Calculated properties

1. amorphous In47Zn27W16Ga10 oxide: r2SCAN+rVV10 (remark: a learned potential made the glass; this method failed its lab check; its conductivities tend to be low) thermal conductivity (Allen-Feldman, 100 K) 0.411 W/mK, thermal conductivity (Allen-Feldman, 150 K) 0.530 W/mK, thermal conductivity (Allen-Feldman, 200 K) 0.610 W/mK, thermal conductivity (Allen-Feldman, 250 K) 0.665 W/mK, thermal conductivity (Allen-Feldman, 400 K) 0.751 W/mK, thermal conductivity (Allen-Feldman, 500 K) 0.777 W/mK
2. melt-quenched amorphous Ga<sub>0.31</sub>In<sub>0.29</sub>Sn<sub>0.21</sub>Zn<sub>0.19</sub>O<sub>1.51</sub>: r2SCAN+rVV10 (remark: a learned potential made the glass; this method failed its lab check; its conductivities tend to be low) thermal conductivity (Allen-Feldman, 600 K) 0.892 W/mK
3. melt-quenched amorphous In<sub>0.46</sub>Ga<sub>0.28</sub>Zn<sub>0.2</sub>Zr<sub>0.06</sub>O<sub>1.43</sub>: r2SCAN+rVV10 (remark: a learned potential made the glass; this method failed its lab check; its conductivities tend to be low) thermal conductivity (Allen-Feldman, 100 K) 0.454 W/mK, thermal conductivity (Allen-Feldman, 150 K) 0.594 W/mK, thermal conductivity (Allen-Feldman, 200 K) 0.688 W/mK, thermal conductivity (Allen-Feldman, 250 K) 0.752 W/mK, thermal conductivity (Allen-Feldman, 400 K) 0.850 W/mK, thermal conductivity (Allen-Feldman, 500 K) 0.879 W/mK
4. melt-quenched amorphous Hf<sub>0.68</sub>Ta<sub>0.32</sub>O<sub>2.16</sub>: r2SCAN+rVV10 (remark: a learned potential made the glass; this method failed its lab check; its conductivities tend to be low) thermal conductivity (Allen-Feldman, 100 K) 0.392 W/mK, thermal conductivity (Allen-Feldman, 150 K) 0.540 W/mK, thermal conductivity (Allen-Feldman, 200 K) 0.655 W/mK, thermal conductivity (Allen-Feldman, 250 K) 0.741 W/mK, thermal conductivity (Allen-Feldman, 400 K) 0.885 W/mK, thermal conductivity (Allen-Feldman, 500 K) 0.931 W/mK
5. melt-quenched amorphous Al<sub>0.36</sub>Ge<sub>0.3</sub>Zr<sub>0.19</sub>La<sub>0.15</sub>O<sub>1.745</sub>: r2SCAN+rVV10 (remark: a learned potential made the glass; this method failed its lab check; its conductivities tend to be low) thermal conductivity (Allen-Feldman, 600 K) 1.00 W/mK
6. melt-quenched amorphous Ga<sub>0.7</sub>Si<sub>0.3</sub>O<sub>1.65</sub>: r2SCAN+rVV10 (remark: a learned potential made the glass; this method failed its lab check; its conductivities tend to be low) thermal conductivity (Allen-Feldman, 600 K) 0.813 W/mK
7. melt-quenched amorphous S<sub>14</sub>Sb<sub>7</sub>Te<sub>79</sub>: r2SCAN+rVV10 (remark: a learned potential made the glass; this method failed its lab check; its conductivities tend to be low) thermal conductivity (Allen-Feldman, 600 K) 0.148 W/mK
8. melt-quenched amorphous C–H (88 at.% C and 12 at.% H, ρ = 3.036 g/cm³): r2SCAN+rVV10 (remark: a learned potential made the glass; the glass is under strong stress; this method failed its lab check; its conductivities tend to be low) thermal conductivity (Allen-Feldman, 600 K) 3.74 W/mK
9. amorphous Nb73Ge27 oxide: r2SCAN+rVV10 (remark: a learned potential made the glass; this method failed its lab check; its conductivities tend to be low) thermal conductivity (Allen-Feldman, 100 K) 0.354 W/mK, thermal conductivity (Allen-Feldman, 150 K) 0.470 W/mK, thermal conductivity (Allen-Feldman, 200 K) 0.549 W/mK, thermal conductivity (Allen-Feldman, 250 K) 0.606 W/mK, thermal conductivity (Allen-Feldman, 400 K) 0.704 W/mK, thermal conductivity (Allen-Feldman, 500 K) 0.737 W/mK
10. melt-quenched amorphous Ge<sub>25</sub>Sb<sub>14</sub>Se<sub>55</sub>Te<sub>6</sub>: r2SCAN+rVV10 (remark: a learned potential made the glass; this method failed its lab check; its conductivities tend to be low) thermal conductivity (Allen-Feldman, 600 K) 0.158 W/mK
11. melt-quenched amorphous Hf<sub>0.57</sub>W<sub>0.38</sub>La<sub>0.05</sub>O<sub>2.355</sub>: r2SCAN+rVV10 (remark: a learned potential made the glass; this method failed its lab check; its conductivities tend to be low) thermal conductivity (Allen-Feldman, 600 K) 0.685 W/mK
12. melt-quenched amorphous In<sub>0.67</sub>Mg<sub>0.19</sub>W<sub>0.14</sub>O<sub>1.615</sub>: r2SCAN+rVV10 (remark: a learned potential made the glass; this method failed its lab check; its conductivities tend to be low) thermal conductivity (Allen-Feldman, 600 K) 0.844 W/mK